With r2SCAN+rVV10, we obtain for LaSr2NaS4 [P2/m, no. 10] a nearest neighbours (La–S) of 2.87 Å, a nearest neighbours (Na–S) of 2.92 Å and a nearest neighbours (Sr–S) of 2.96 Å.
Calculations on Cu4O9P2 [P-1, no. 2] with r²SCAN yield a bulk over shear modulus of 2.00, a longitudinal sound speed of 5.56 km/s, a transverse sound speed of 3.05 km/s, a mean sound speed of 3.40 km/s, a Debye temperature of 451 K and a minimum lattice thermal conductivity of 1.3 W/(m K).
Calculations on IrBrCl6 [C2/c, no. 15] with r2SCAN+rVV10 yield a mean electron mass of 20.00 m_e.
Calculations on InY4N3 [P63/mmc, no. 194] with r²SCAN yield an energy of formation of -1.60 eV/atom.